Calculated properties

Within PBEsol, tetragonal CrTiN₂ (P4/mmm) (uniaxial [001] strain of +2.4%) is found to have a net spin moment of 0.60 μ_B/atom.
rhombohedral In₄P₂NSb (R3m) (ε_biax = +1% in the (0001) plane) was studied in PBEsol+D3(BJ), where its average DOS within approximately ±0.2 eV of the Fermi level equals 0.122 states/eV per atom.
Within PBEsol, rhombohedral Mg₂AsI (R3m) (ε_biax = -1.5% in the (0001) plane) (remark: without LO-TO splitting) is found to have a highest phonon wavenumber at q = 0 (without LO–TO splitting) of 349 cm^-1.
Within PBEsol, trigonal Hf₃Nb₃Al₆C₁₀ (P3̄m1) is found to have a ΔHf of -0.46 eV/atom.
Within PBEsol, hexagonal HfOsSi (P6̄2m) (uniaxially strained by +2.4% along [112̄0], zero transverse strain) (remark: doubtful: the average over energy may be far from the value at the Fermi level itself, and can even change the other way) is found to have an average DOS within approximately ±0.2 eV of the Fermi level of 0.444 states/eV per atom.
monoclinic HfZr₄V₂N₇ (Cm) was studied in PBEsol, where its average DOS within approximately ±0.4 eV of the Fermi level equals 0.417 states/eV per atom.
trigonal VSSe (P3m1) (+2% (0001) biaxial strain, out-of-plane dimension fixed) was studied in PBE+D3(BJ), where its mean nearest-neighbour (NN) spacing equals 2.415 Å, its minimum first-shell distance around S equals 2.349 Å and its maximum distance from S to its first-shell neighbors equals 2.381 Å.
InGaPAs (P3m1) (+1% biaxial strain in the (0001) plane) was studied in r²SCAN+D3(BJ), where its E(ε) − E(0) equals 2.229 meV/atom and its average of the two in-plane principal stresses (tension taken as positive) equals 1.505 GPa.
cubic BaZrO₃ (Pm3̄m) was studied in CHGNet 0.3.0 (machine-learned potential), where its B0 equals 149 GPa.
trigonal LiAgGa₂O₄ (P3m1) (uniaxial [0001] strain of +2.4%) was studied in PBEsol, where its strain averaged over the two transverse directions equals -0.563 %.
ScInN2 (R-3m) was studied in LDA, where its computed bandgap energy equals 1.79 eV.
monoclinic Ba₂MnAlF₉ (P2₁) was studied in PBE+U, where its ΔHf equals -3.84 eV/atom.
Within PBE, epsilon-Ti₂N (remark: without LO-TO splitting) is found to have a highest phonon wavenumber at q = 0 (without LO–TO splitting) of 628 cm^-1.
Within PBE, tetragonal GeBiSbTe₄ (I4̄m2) (at p = 1 GPa) is found to have a volume of 32.4 Å³ per atom.
orthorhombic ScSr₂TaO₆ (Pmm2) was studied in PBEsol, where its ΔHf equals -3.24 eV/atom.
MgCdHf2O6 (R3) was studied in LDA, where its volume equals 11.8 Å³ per atom.
trigonal Y₃C₂Br (P3̄m1) (ε_biax = +1.5% in the (0001) plane) was studied in PET-OMat-S (machine-learned potential) (remark: without LO-TO splitting), where its highest phonon wavenumber at q = 0 (without LO–TO splitting) equals 503 cm^-1.
Cd3F2Br2Cl2 (Fmmm) (+1% uniaxial strain along [001]) was studied in LAK, where its computed bandgap energy equals 2.97 eV.
monoclinic GaAlS₃ (Cc) (ε_biax = -0.75% in the (001) plane) was studied in PET-OMat-S (machine-learned potential), where its volume equals 22.5 Å³ per atom.
ScSb3Se4Te2 (R3m) (+2% uniaxial strain along [0001]) was studied in MACE-MPA-0+D3(BJ) (machine-learned potential), where its E(ε) − E(0) equals 1.359 meV/atom and its tension-positive uniaxial stress equals 0.787 GPa.
Within vdW-DF-cx, a nanosheet of CdI₂ is found to have a computed bandgap energy of 2.49 eV.
Ba2TiSnO6 (Fm-3m) (+0.75% biaxial strain in the (110) plane) was studied in PET-OMAD-S (machine-learned potential), where its volume equals 13.4 Å³ per atom.
Within MACE-MPA-0 (machine-learned potential), orthorhombic FeNiB (Fmmm) (ε_biax = -1% in the (010) plane) is found to have a volume of 8.8 Å³ per atom.
Within PBE, monoclinic LaY₂AlO₆ (Cm) is found to have a computed bandgap energy of 2.86 eV.